Simulation summary

crystal, method, remark, "200 °C forward rate constant, log10(k/s⁻¹)", "300 °C forward rate constant, log10(k/s⁻¹)", "400 °C forward rate constant, log10(k/s⁻¹)", "log10 kb (s⁻¹ per site, unit coverages) at 300 °C", log₁₀ of the surface reaction probability per collision from the gas phase at 300 °C
the reaction CH3C(CH2)CH3* → CH3C(CH2)CH2* + H* on Ru(10-15), harmonic transition-state theory on rev-vdW-DF2, this method missed its lab check on barriers, 12.2, 12.3, 12.4, 6.2, 0.0